DFT results

Task: estimate the PBE+U result for GdMnGe2O7 (Cmme).
Answer: E_f -2.53 eV per atom

Task: estimate the PBEsol result for BaAl2HfO6 (R32) (at 6 GPa).
Answer: calculated electronic band gap 3.26 eV